Calculated properties

Ti<sub>x</sub>Hf<sub>1−x</sub>B<sub>2</sub> (x = 0.25) in No. 191, randomly mixed alloy; r2SCAN; formation energy per atom: -1.1 eV/atom